Formula & Symmetry & Method & E$_{f}$ [eV atom⁻¹] \\
\hline
HfTa5C3Ge3 & P3m1 & MACE-MPA-0 (machine-learned potential) & 0.08 \\
Al2B4PAs5 & Cm & SevenNet-l3i5 (machine-learned potential) & -0.08 \\
Li$_{8}$Si & I4/mmm, no. 139 & PET-OMAD-S (machine-learned potential) & -0.09 \\
LiYbPb & P-6m2 & DFT-PBEsol & -0.53 \\